Meep, on r2SCAN with the gap of G₀W₀@r2SCAN run on Ba₂BiNbO₆ (R3̄), gap: G0W0, wavelength: 193, period: 100, width: 30, height: 150 finished: wire-grid ER (193 nm) = 32.0 dB, wire grid polariser transmission at 193 nm = 25 %